the gas-phase ligand exchange TaI5 + SiCl4 → TaClI4 + SiCl3I
functional: transition-state theory with Eckart tunneling on ωB97M-V//ωB97X-D3(BJ)
remark: not checked against measurements
log10 of the reaction efficiency k/k_coll at 100 °C in the high-pressure limit: -19.2
log10 of the reaction efficiency k/k_coll at 200 °C in the high-pressure limit: -16.4
log10 of the reaction efficiency k/k_coll at 300 °C in the high-pressure limit: -14.6
log10 of the reaction efficiency k/k_coll at 400 °C in the high-pressure limit: -13.3